Calculated properties

At the RPBE//r2SCAN+rVV10 level, the etch step (*N)SiF3 + HF(g) → *NH + SiF4(g) (HF breaking the last Si-N back bond; once the site has reacted with 2 HF; the site also has a dative bond) on β-Si$_3$N$_4$(0001) surface with 6.0 NH$_2$ and 6.0 NH groups per nm² (surface area of 1.50 nm² per cell) (remark: r2SCAN+rVV10 missed its lab check on barriers; a higher saddle may lie on the way; other bonds change too; the reference surface relaxed to a lower form; the saddle covers only a later part of the step) shows a reaction barrier with respect to the adsorbed reactant of 1.01 eV, an energy of the TS referenced to the separated reactants of 0.44 eV and an overall barrier including desorption (largest rise from any state to a later one) of 1.01 eV.
According to RPBE//r2SCAN+rVV10, the reaction O-Fe(C5H5)* + NH3 → O-Fe(NH2)* + CpH (co-reactant's ligand exchange; following O-H* + FeCp2 → O-Fe(C5H5)* + CpH; the grafted Fe is bonded to one O and one OH of the surface) on silanol-terminated SiO$_2$(101) in the α-cristobalite structure, α$_{OH}$ = 4.9 OH/nm² (single silanols only) (A = 1.63 nm² per surface cell) (remark: r2SCAN+rVV10 missed its lab check on barriers; a lower path may exist) has an activation energy with respect to the adsorbed reactant of 1.36 eV, an apparent barrier referenced to separated reactants of 0.91 eV, a reverse barrier from the adsorbed products of 0.92 eV and an overall energy barrier including desorption (largest rise from any state to a later one) of 1.36 eV.
According to r2SCAN+rVV10, the etch step (*Si)2(*SiF)SiF + CF3(g) → (*Si)(*SiF)SiF(CF3) + *Si• (CF3• breaking the Si-Si back bond) on Si(100)-(2×1), with one F on each dimer atom (1.18 nm² cell) (remark: this method missed its lab check on barriers; a lower path may exist; for an etchant aimed at that atom, though a free one may go elsewhere; semilocal DFT tends to lower or remove radicals' barriers) has a reaction barrier measured from the adsorbed initial state of 0.49 eV, a ΔE‡ measured from the separated reactants of 0.19 eV, a reverse activation barrier of 0.84 eV and a ΔE‡_overall (maximum of E$_j$ − E$_i$ with state j after state i) of 0.49 eV.
According to RPBE//r2SCAN+rVV10, the reaction O-H* + SiH3(NiPr2) → O-SiH3* + HNiPr2 (first ligand exchange) on hydroxylated TiO$_2$ (anatase) (001), 4.7 terminal OH/nm^2 (A = 1.28 nm² per surface cell) (remark: r2SCAN+rVV10 missed its lab check on barriers; a barrierless path may exist; a higher saddle may lie on the way; the saddle covers only a later part of the step) has an activation energy relative to the initial point of the path of 0.11 eV, an apparent barrier referenced to separated reactants of 0.24 eV and an overall energy barrier including desorption (largest rise from any state to a later one) of 0.24 eV.
At the HSE06-D3(BJ)//r2SCAN+rVV10 level, the ligand transfer F* + SiCl4 → Cl* + SiFCl3, which hands Cl to a top Al atom (originally bonded to 5 F; already with 1 Cl in place of as many F) on surface site with coordination number 5 on α-AlF$_3$(01-12) (surface area of 1.92 nm² per cell) (remark: r2SCAN+rVV10 missed its lab check on barriers; other bonds change too; the barrier may be largely the molecule's release from another site) shows a reaction barrier with respect to the adsorbed reactant of 0.67 eV, an energy of the TS referenced to the separated reactants of 0.02 eV and a reverse barrier from the adsorbed products of 0.14 eV.
According to r2SCAN+rVV10, the etch step *W + *OH + HCl(g) → *W-Cl + H2O(g) (HCl turning OH into H2O; once the site has reacted with 1 HCl) on WO$_3$(001) (monoclinic phase, bare surface) (surface area of 1.08 nm² per cell) (remark: not checked against measurements; no saddle was found; the barrier from the intact adsorbed state is unknown) has a forward activation energy, relative to the initial state (IS) of 0.00 eV.
At the r2SCAN+rVV10 level, the reaction GeH3C4H9(g) → GeH2C4H9* + H* (dissociative adsorption) at the two atoms of one dimer (bare Ge and bare Ge) on clean Ge(001)-2x1 (A = 2.56 nm² per surface cell) (remark: this method missed its lab check on barriers) shows an activation energy with respect to the adsorbed reactant of 0.59 eV, an apparent barrier referenced to separated reactants of -0.16 eV, a barrier for the reverse reaction of 1.81 eV and an overall barrier height, largest energy difference between any state and a later, higher one of 0.59 eV.
According to r2SCAN+rVV10, the reaction Zn(CH3)2(g) → ZnCH3* + CH3* (dissociative adsorption; ZnCH3 goes to the Sb atom and CH3 to the In atom) at two bonded surface atoms (bare In and bare Sb) on clean (110)-oriented InSb surface (A = 1.80 nm² per surface cell) (remark: this method missed its lab check on barriers; a lower path may exist) has an activation energy with respect to the adsorbed reactant of 0.55 eV, an apparent barrier referenced to separated reactants of -0.19 eV, a barrier for the reverse reaction of 0.68 eV and an overall barrier height, largest energy difference between any state and a later, higher one of 0.55 eV.
At the RPBE//r2SCAN+rVV10 level, the reaction NH3(g) + CH3* → NH2* + CH4(g) (exchange with a surface group; the molecule's H atom bonds to the surface group's C atom, and the rest of the molecule stays on the surface) at a surface Ga atom on otherwise H-terminated GaN(0001) under −1.5% in-plane strain (three out of four top-layer atoms carry H, as does an Ga next to the site, 1.02 nm² simulation cell) (remark: not checked against measurements) shows an activation energy with respect to the adsorbed reactant of 1.49 eV, an apparent barrier referenced to separated reactants of 0.35 eV and a reverse barrier from the adsorbed products of 0.36 eV.
According to rev-vdW-DF2//r2SCAN+rVV10, the reaction Ga(CH3)2* → GaCH3* + CH3* (decomposition of an adsorbed fragment; the group's CH3 moves to a surface In atom that is bonded to its site, and its Ga atom bonds to a surface P atom that is two bonds from its site) at two bonded surface atoms (In-CH3 and P-Ga(CH3)2) on otherwise clean InP(110) surface (A = 1.47 nm² per surface cell) (remark: r2SCAN+rVV10 missed its lab check on barriers) has an activation barrier of 0.79 eV and a barrier for the reverse reaction of 0.46 eV.
According to PBE0-D3(BJ) on r2SCAN+rVV10 geometries, the reaction La-O + NH3 → La-NH2 + H-O of one molecule with one La-O bond in amorphous phase of La$_2$Hf$_2$O$_7$ (at the bond giving the lowest saddle point located) (remark: barely checked against measurements; a learned potential made the glass; probably about 0.2 eV too low, to judge by coupled cluster on molecules; the search is unsure in glasses with a metal) has a barrier height from the molecule's lowest-energy configuration adjacent to the bond of 0.16 eV.
According to RPBE//r2SCAN+rVV10, the reaction O-H* + SnCl4 → O-SnCl3* + HCl (first ligand exchange) on hydroxylated α-Al2O3(0001), with 15.3 bridging OH per nm² (1.37 nm² cell) (remark: r2SCAN+rVV10 missed its lab check on barriers) has a ΔE‡ relative to the adsorbed reactants of 0.62 eV, an E(TS) − E(separated reactants) of 1.11 eV, a reverse barrier from the adsorbed products of 0.48 eV and an overall energy barrier including desorption (largest rise from any state to a subsequent one) of 1.11 eV.
According to rev-vdW-DF2//r2SCAN+rVV10, the etch step *GeF2 + *O + HF(g) + HF(g) → *GeF2-F + *O-H + HF(g) (HF splitting its H-F bond over GeF2 and O, with a second HF as the proton's relay) on fluorinated r-GeO$_2$(110) with 5.6 terminal F and 5.6 μ-F per nm² (one Ge whose initial neighbour distances are O 1.84, O 1.84, O 1.86, O 1.86, F 1.92, F 1.92 Å, in a 1.07 nm² cell) (remark: not checked against measurements; sensitive to the slab's thickness) has a reaction barrier measured from the adsorbed initial state of 1.93 eV and a ΔE‡ measured from the separated reactants of 1.29 eV.
At the rev-vdW-DF2//r2SCAN+rVV10 level, the reaction Ga(CH3)3(g) + H* → Ga(CH3)2* + CH4(g) (exchange with a surface group; the two bonds swap partners) at a surface Sn atom next to Ge on hydrogen-covered germanium (001) 2×1 surface (A = 2.56 nm² per surface cell) (remark: not checked against measurements) shows an activation energy with respect to the adsorbed reactant of 0.69 eV, an apparent barrier referenced to separated reactants of 0.23 eV, a reverse barrier from the adsorbed products of 1.64 eV and an overall energy barrier including desorption (largest rise from any state to a later one) of 0.69 eV.
According to PBE0-D3(BJ) on r2SCAN+rVV10 geometries, the reaction Si-Si + NH3 → Si-NH2 + H-Si of one molecule with one Si-Si bond in Si-rich a-SiN:H with 13 at.% H (Si$_{52}$N$_{56}$H$_{16}$ model) (one 2.37 Å bond taken for a low-energy product, attacked Si (3 N and 1 Si neighbours) and leaving Si (3 N and 1 Si neighbours at 98°, 98° and 117° to the bond)) (remark: barely checked against measurements; the glass is a bond-switching model; other bonds change too; probably about 0.2 eV too low, to judge by coupled cluster on molecules; includes the molecule's move from another atom, where it may react more easily) has a barrier height from the molecule's lowest-energy configuration adjacent to the bond of 1.96 eV.
At the rev-vdW-DF2//r2SCAN+rVV10 level, the etch step Cl(g) → Cl (on the site's own Si), with the surface's Ge-Si parted (the first reaction of Cl• near the Si-Si back bond of (*Ge)(*Si)SiCl2; once the site has reacted with 1 Cl2) on Cl-terminated Si$_{0.5}$Ge$_{0.5}$(100)-(2×1) surface with one Cl per dimer atom (surface area of 1.22 nm² per cell) (remark: r2SCAN+rVV10 missed its lab check on barriers; another bond may react more easily; includes the strain of a crowded layer; its electronic state is in doubt; one random arrangement of the alloy; semilocal DFT tends to lower or remove radicals' barriers; the etchant has already bound at the start; the saddle may be that of another motion) shows a forward activation energy, relative to the initial state (IS) of 0.21 eV.
At the HSE06-D3(BJ)//r2SCAN+rVV10 level, the reaction O-H* + O-SiH2I* → (O)2SiH2* + HI (later ligand exchange; following O-H* + SiH2I2 → O-SiH2I* + HI; the grafted Si is bonded to one O of the surface) on OH-covered a-InGaZnO$_4$ with 6.9 OH nm⁻² (A = 1.16 nm² per surface cell) (remark: r2SCAN+rVV10 missed its lab check on barriers; one patch of a glass that a learned potential made; the forward barrier counts from a state in which a bond has already changed; the saddle may be that of another motion) shows an activation barrier from an intermediate of 0.59 eV, a reverse reaction barrier measured from an intermediate of 1.04 eV and an overall energy barrier including desorption (largest rise from any state to a later one) of 1.08 eV.
According to RPBE//r2SCAN+rVV10, the etch step *GaCl2 + Cl2(g) → *GaCl2-Cl + Cl (on 1 As), where Cl is shared with Ga (Cl2 splitting its Cl-Cl bond; once the site has reacted with 2 Cl2) on bare GaAs(110) (1.35 nm² cell) (remark: not checked against measurements; a barrierless path may exist; a higher saddle may lie on the way; a lower path may exist; the molecule first splits at other atoms; the saddle covers only a later part of the step) has a barrier height above the first point on the reaction path of 0.25 eV and a ΔE‡ measured from the separated reactants of -2.19 eV.
According to ωB97M-V//r2SCAN+rVV10, the ligand transfer F* + Hacac → acac* + HF, which hands acac to a top Sr atom (originally bonded to 7 F) on SrF$_2$(111) (surface area of 1.29 nm² per cell) (remark: r2SCAN+rVV10 missed its lab check on barriers; a lower path may exist; the saddle may be that of another motion) has a reaction barrier with respect to the adsorbed reactant of 0.93 eV, an energy of the TS referenced to the separated reactants of 0.02 eV, a reverse barrier from the adsorbed products of 0.11 eV and an overall barrier including desorption (largest rise from any state to a later one) of 1.24 eV.